Sn7SSe5Te [R3m] | TASK (remark: doubtful: so small a gap may close between the k-points) | theoretical VBM–CBM gap 0.10 eV
C18H10Cl2As2 [P21/c] | DFT (LDA) (remark: doubtful) | direction-averaged hole mass m_h (harmonic mean) 4.808 m_0